Simulation summary

At the GGA-PBE level, CsCl-type NaI shows a crystal density of 3.711 g cm⁻³, an average nearest-neighbor distance of 3.519 Å, a lattice parameter a of 4.063 Å and an average nearest-neighbor distance at the 8-coordinate I site of 3.519 Å. When NaI (Fm-3m) is measured, the density is 3.7 g/cm³ (293 K).
According to GGA-PBEsol, RhCuAl in P3m1 has a crystal density of 8.107 g cm⁻³, an average nearest-neighbor distance of 2.523 Å, a lattice parameter a of 2.750 Å, a c of 6.051 Å and an average nearest-neighbor distance at the 12-coordinate Rh site of 2.665 Å.
According to GGA-PBEsol, P2O2Te in I4/mmm has a crystal density of 5.336 g cm⁻³, an average nearest-neighbor distance of 2.229 Å, a lattice parameter a of 3.481 Å, a c of 11.38 Å and an average nearest-neighbor distance at the 22-coordinate Te site of 3.310 Å.
At the DFT-LDA level, Ag$_{2}$Cu$_{3}$AuSn$_{2}$ in Pm shows a crystal density of 11.23 g cm⁻³, an average nearest-neighbor distance of 2.713 Å, a lattice parameter a of 4.942 Å, a unit cell dimension b of 4.447 Å, a c of 5.657 Å and a conventional-cell β of 90.56 degrees.
At the GGA-PBE level, ordered Cd$_{0.5}$Hg$_{0.5}$S$_{0.5}$Se$_{0.5}$ in P3m1 shows a crystal density of 6.194 g cm⁻³, an average nearest-neighbor distance of 2.626 Å, a lattice parameter a of 4.314 Å, a c of 14.11 Å and an average nearest-neighbor distance at the 4-coordinate Hg site of 2.639 Å.
At the GGA-PBEsol level, Ga2CO in P3m1 shows a crystal density of 5.639 g cm⁻³, an average nearest-neighbor distance of 1.969 Å, a lattice parameter a of 3.301 Å, a c of 5.224 Å and an average nearest-neighbor distance at the 4-coordinate Ga site of 2.006 Å.
According to PBE+D3(BJ), WSTe in R3m has a crystal density of 9.555 g cm⁻³, an average nearest-neighbor distance of 2.526 Å, a lattice parameter a of 3.270 Å, a c of 19.34 Å and an average nearest-neighbor distance at the 3-coordinate W site of 2.408 Å.
According to GGA-PBEsol, ordered HgS$_{0.5}$Se$_{0.5}$ in Pmn2$_{1}$ has a crystal density of 7.812 g cm⁻³ and an average nearest-neighbor distance of 2.572 Å.
At the GGA-PBEsol level, L10 GaMn in P4/mmm (remark: not the ground state) shows a crystal density of 8.114 g cm⁻³, an average nearest-neighbor distance of 2.567 Å, a lattice parameter a of 2.780 Å, a c of 3.300 Å and an average nearest-neighbor distance at the 12-coordinate Ga site of 2.638 Å.
According to GGA-PBE, AlPb$_{2}$NbO$_{6}$ in I4mm (Amm2 chemical order, 100% hetero-pairs) has a crystal density of 8.440 g cm⁻³, a lattice parameter a of 5.596 Å and a c of 7.919 Å.
According to GGA-PBEsol, TaSi3C4 in Pm has a crystal density of 4.168 g cm⁻³, an average nearest-neighbor distance of 1.814 Å, a lattice parameter a of 6.477 Å, a unit cell dimension b of 2.786 Å, a c of 7.528 Å and a conventional-cell β of 113.3 degrees.
At the GGA-PBE level, YAl$_{3}$O$_{6}$ in R3 shows a crystal density of 4.465 g cm⁻³, an average nearest-neighbor distance of 1.920 Å, a lattice parameter a of 5.066 Å, a c of 13.35 Å and an average nearest-neighbor distance at the 6-coordinate Al site of 1.949 Å.
At the GGA-PBEsol level, PbMg$_{5}$S$_{2}$Se$_{4}$ in Cm shows a crystal density of 3.689 g cm⁻³, an average nearest-neighbor distance of 2.533 Å, a lattice parameter a of 18.06 Å, a unit cell dimension b of 4.178 Å, a c of 8.675 Å and a conventional-cell β of 102.9 degrees.
At the GGA-PBE level, NiAs-type TiAs shows a crystal density of 5.730 g cm⁻³, an average nearest-neighbor distance of 2.611 Å, a lattice parameter a of 3.663 Å, a c of 6.125 Å and an average nearest-neighbor distance at the 8-coordinate Ti site of 2.724 Å. Measurements on it find a = 3.645, c = 6.109 Å (β, anti-NiAs type, 298 K).
At the GGA-PBEsol level, BaPbZr2O6 in P4/mmm shows a crystal density of 7.179 g cm⁻³, an average nearest-neighbor distance of 2.249 Å, a lattice parameter a of 4.162 Å, a c of 8.319 Å and an average nearest-neighbor distance at the 6-coordinate Zr site of 2.081 Å.
According to GGA-PBEsol, GeSiAs$_{2}$O in Cc has a crystal density of 4.340 g cm⁻³, an average nearest-neighbor distance of 1.981 Å, a lattice parameter a of 10.53 Å, a unit cell dimension b of 6.352 Å, a c of 6.099 Å and a conventional-cell β of 90.41 degrees.